DFT results

We ran r2SCAN+rVV10 on a Ge dangling bond (backed by two Ge and one Si) near the interface of SiO2 on relaxed Si0.25Ge0.75(001) (0.5 Å into the Si0.25Ge0.75 from interface 2, total charge 0, reaction: Ge• + H2O → Ge-OH + H) (remark: one path at one site in one model; the released atom ends up bonded, not free; an end point may not be fully relaxed; the path dips below its end; not checked against measurements) and found that its EFS relative to neutral DB + H2O(g) is 1.10 eV.